First-principles data

free-standing (011) slab of antipolar orthorhombic (Pbca) Hf₀.₅Zr₀.₅O₂ with 8 cation layers, indexed with a = 10.0 Å, b = 5.2 Å, c = 5.1 Å, alternating Hf/Zr layers, coverage of 6 H₂O per 73 Å² surface cell on each side / r2SCAN+rVV10 (remark: not checked against measurements; some molecules are loosely bound and turn easily; sensitive to the arrangement of H) / absolute vacuum-level difference between the two surfaces 0.12 eV / Δ(E_vac − E_VBM) relative to the bare film (bulk VBM, mean of the two faces) -0.84 eV
a free-standing (010) film of 6 cation layers cut from brookite (Pbca) TiO2, indexed on a 9.2 × 5.4 × 5.1 Å cell, with 2 HF taken up on each face per 47 Å² cell / LDA on r2SCAN+rVV10 geometries (remark: not checked against measurements; sensitive to the arrangement of H) / absolute vacuum-level difference between the two surfaces 0.39 eV